Task: estimate the HSE06 result for tetragonal KSn2Cl5 in I4/mcm (at 1 GPa).
Answer: calculated lowest direct band-gap energy E_dir 3.932 eV